Cu7NiO4 (copper nickel oxide) in R-3m, No. 166 / r2SCAN / net magnetization: 0.1 μ_B/atom